When the CdSn4Te5(100) surface in I4 (9.8 Å film) is calculated with HISS (remark: doubtful: this k-mesh is coarse for a metal), the electron affinity is 3.93 eV.
When Fe4Co3Pd in I4/mmm is calculated with r2SCAN (remark: doubtful: it relaxed to a cell whose proportions differ from the given one's by over 8%), the C13 is 173.2 GPa, the C33 is 226.7 GPa, the C44 is 125.4 GPa, the highest spin moment of any atom is 3.169 Bohr magnetons, the Poisson's ratio from the Hill-averaged bulk and shear moduli is 0.328 and the polycrystalline longitudinal sound velocity is 5.716 km s⁻¹.
We ran r2SCAN on Co-site Si (Si_Co) in Mn2CoAl in F-43m (1 in 8) (remark: doubtful) and found that its ΔE_sub is 0.98 eV.
When the Na2PtS2(100) surface in Immm (10.6 Å film) is calculated with HSE06, the calculated band gap is 0.00 eV.
We ran GAM on the HgSn3SbP(010) surface in P21/m (4.0 Å film) and found that its electron affinity is 4.06 eV.
When a neutral Ir-on-Ni antisite (Ir_Ni) in IrNiSi in P4/nmm (24-atom cell, from the pure elements) is calculated with PBEsol, the E_f is 0.73 eV.
We ran PET-MAD-S 1.6 (machine-learned potential) on a neutral Ti-on-In antisite (Ti_In) in Ti3InN2 in P63/mmc (48-atom cell, from the pure elements) and found that its E_f is 0.52 eV.
When the PbCdZn2Se4(100) surface in I-4 (12.2 Å film) is calculated with r2SCAN (remark: doubtful: the cells may differ in a second way, such as a distortion that only some of them made, so their differences needn't come from the stated change), the surface energy is 0.56 J m-2.
We ran optPBE-vdW on a neutral vacant Pd site (Va_Pd) (site 5 of 5) in TiPd14Sn in P4/mmm (32-atom cell, from the pure elements) (remark: doubtful: it includes the strain energy of another functional's geometry) and found that its E_f is 1.05 eV.
When CuIrIn4 in P4/mmm is calculated with MS-PBEl, the V/N is 21.1 Å^3/atom.
We ran r2SCAN on Sr-site La (La_Sr) in NaSrRhF6 in P312 (25% La) and found that its total spin moment per cell is 1 Bohr magnetons and its highest spin moment of any atom is 0.389 Bohr magnetons.
When Se-site Sn (Sn_Se) (next to 1 Ti and 2 Zr) in ordered Zr0.5Ti0.5Se2 in P2/m (1 in 16) is calculated with HSE06, the density of states within about 0.4 eV of the Fermi energy is 0.350 states/eV per atom.
When the Fe6Pt5Ni(001) surface in Immm (16.9 Å film) is calculated with PBEsol, the calculated band gap is 0.00 eV.
We ran r2SCAN on a neutral vacant S site (Va_S) (site 1 of 6) in Cd4Hg3S6Se in R3m (42-atom cell, from the pure elements) and found that its E_f is 3.07 eV.
When a 2D form of CaCdI4 in C2/m (2 layers) is calculated with r2SCAN+D3(BJ)+SOC, the ionization energy is 6.57 eV.
When the La2Si2O7(110) surface in C2/m (5.7 Å film) is calculated with SevenNet-l3i5+D3(BJ) (machine-learned potential), the surface energy is 1.04 J m-2.